Computed values

Q: What does r²SCAN give for Ba₃Pt₈Ga [R3m, no. 160]?
A: The real part of the relative permittivity at 633 nm is 4.3 and the dielectric loss factor ε″ at 633 nm wavelength is 23.

Task: estimate the r²SCAN result for Y₂Rh₂Cu [C2/c, no. 15].
Answer: real part of the relative permittivity at 633 nm 2.5 and dielectric loss factor ε″ at 633 nm wavelength 21

Task: estimate the r²SCAN result for Mo₂P₃ [P6̄m2, no. 187].
Answer: real part of the relative permittivity at 633 nm 12 and dielectric loss factor ε″ at 633 nm wavelength 15

Q: What does r²SCAN give for Zr₃GaP [Cmcm, no. 63]?
A: The real part of the relative permittivity at 633 nm is 0.88 and the dielectric loss factor ε″ at 633 nm wavelength is 17.

Task: estimate the r²SCAN result for Pd₃Zn₈ [C2/m, no. 12].
Answer: real part of the relative permittivity at 633 nm -10 and dielectric loss factor ε″ at 633 nm wavelength 15

Q: What does r2SCAN+rVV10 give for CaSb [P6̄2m, no. 189]?
A: The real part of the relative permittivity at 633 nm is 2.8 and the dielectric loss factor ε″ at 633 nm wavelength is 3.3.

Task: estimate the r²SCAN result for LaNiCu₂Ga [Imm2, no. 44].
Answer: real part of the relative permittivity at 633 nm -10 and dielectric loss factor ε″ at 633 nm wavelength 18

Task: estimate the r²SCAN result for CaCuGa₅ [P4/mmm, no. 123].
Answer: real part of the relative permittivity at 633 nm -21 and dielectric loss factor ε″ at 633 nm wavelength 32

Task: estimate the r²SCAN result for CaCo₂B₂ [I4/mmm, no. 139].
Answer: real part of the relative permittivity at 633 nm 0.22 and dielectric loss factor ε″ at 633 nm wavelength 12

Task: estimate the r²SCAN result for MnRhZn₂ [Fm3̄m, no. 225].
Answer: real part of the relative permittivity at 633 nm -1.0 and dielectric loss factor ε″ at 633 nm wavelength 22

Q: What does r²SCAN give for Hf₁₀Si₇ [P3̄1m, no. 162]?
A: The real part of the relative permittivity at 633 nm is 3.0 and the dielectric loss factor ε″ at 633 nm wavelength is 17.

Q: What does r²SCAN give for ordered Hf₀.₅Zr₁.₅Ir [Pmc2₁, no. 26]?
A: The real part of the relative permittivity at 633 nm is 4.2 and the dielectric loss factor ε″ at 633 nm wavelength is 20.